r2SCAN gives C at the N position adjacent to C at the Si position (C$_{N}$–C$_{Si}$) in beta-silicon nitride (charge 0, Cs symmetry, atom: the defect's C nearest to N, with 3 N and 1 C as neighbours) an on-site force constant (stiffest axis, with all other atoms held) of 31.6 eV/Å², an on-site force constant (middle axis, with all other atoms held) of 24.3 eV/Å² and an on-site force constant (softest axis, with all other atoms held) of 23.2 eV/Å².
r2SCAN+rVV10 gives the reaction O-H* + Hf(MeCp)2Me2 → O-Hf(MeCp)2Me* + CH4 (Hf(MeCp)2Me2 = dimethylbis(methylcyclopentadienyl)hafnium) at a full inhibitor layer of (dimethylamino)trimethylsilane (bound by SiMe3(NMe2) + H* → SiC3H9* + C2H7N; 2.5 per nm²), less one molecule per cell, on amorphous HfO2 with 6.7 OH per nm² (1.19 nm² cell) (remark: one patch of a glass that a learned potential made) a reacting H-C distance at the transition state of 1.44 Å, a reacting Hf-O distance at the transition state of 2.26 Å, a reacting O-H distance at the transition state of 1.17 Å and a reacting Hf-C distance at the transition state of 2.54 Å.
PBE0-D3(BJ)//ωB97X-D3(BJ) gives the ionizing electron–ZnF(OH) collision in the gas phase that yields the ZnF cation, a neutral OH fragment and 2 free electrons (remark: not checked against measurements) a thermochemical threshold energy at 0 K of 13.47 eV.
DLPNO-CCSD(T)/CBS//B3LYP-D4 plus ωB97M-V/SMD solvation predicts that Ge–Si bond cleavage in GeF$_{3}$-SiH$_{3}$ (a cluster model of SiGe) by F⁻ in aqueous solution (3 further explicit waters, etchant at 1 mol/L, associative path) (remark: this method missed its lab check; the change with temperature is unreliable; ωB97M-V's barriers for Ge and SiGe are far above those from measured etch rates) has a log10 of the Eyring rate per bond in s⁻¹ (80 °C, 1 mol/L of etchant) of -14.5.
PBE0-D3(BJ)/SMD//B3LYP-D4 predicts that the reaction of aqueous HF plus H$_{3}$O⁺ that breaks the Zr–N bond in a Zr(OH)$_{3}$-NHZr(OH)$_{3}$ cluster representing the oxidized surface of zirconium nitride (3 further explicit waters, etchant at 1 mol/L, its parts already together, a path on which the metal first binds the new group) (remark: this method missed its lab check; no saddle was found, so a constrained structure stands in for it; includes the metal's uptake of water; the metal may hold too few waters; forms with a further bridge, which can be much lower, were left out) has a Gibbs energy of the second transition state relative to the separated reactants (Zr-N breaks, 25 °C) of -147.6 kJ/mol.
r2SCAN gives interstitial H at the coincidence interface of tetragonal MoSi2(110) with β-Si3N4(0001) (one solute atom per 0.53 nm², matched at 3:1 surface cells, rotated by 29.9°, Si3N4 strained by 3.1% and 2.8%) (remark: this method missed its lab check; an idealized interface, with no sites tried inside the Si3N4; may not be fully relaxed; the fracture surfaces are metastable; includes a transfer of charge that parted faces wouldn't have) a Rice-Wang change in the work of separation per solute atom (negative if embrittling) (solute on the Si3N4 fracture surface) of -0.76 eV and a change in the work of separation per area (solute on the Si3N4 fracture surface) of -0.23 J/m².
r2SCAN on r2SCAN+rVV10 geometries gives the reaction Si-C + H2 → Si-H + H-C of one molecule with one Si-C bond in OSG (SiCOH) with a Si-CH$_{2}$-Si to Si-O-Si ratio of 1:3 (Si$_{32}$C$_{16}$O$_{48}$H$_{32}$ cell) (at one 1.88 Å bond picked for a low transition state, with the attacked Si bonded to 1 O and 3 C, and the leaving C to 2 H and 2 Si at angles of 107°, 108° and 117° to the bond) (remark: the same calculation in r2SCAN+rVV10 missed its lab check on reaction energies; the glass is a bond-switching model) a reaction energy (from the free gas and the empty glass, negative if favourable) of 0.36 eV.
r2SCAN+rVV10 predicts that the reaction Si-O + HF → Si-F + H-O of one molecule with one Si-O bond in amorphous MgSiO3 (at one 1.59 Å bond picked for a low transition state, with the attacked Si bonded to 4 O, and the leaving O to 1 Si and 2 Mg at angles of 90° and 135° to the bond) (remark: not checked against measurements; a learned potential made the glass; other bonds change too; the search is unsure in glasses with a metal; counted from a lower form of the glass) has an energy of the molecule beside the bond before it reacts (relative to the free gas and the empty glass) of -1.11 eV.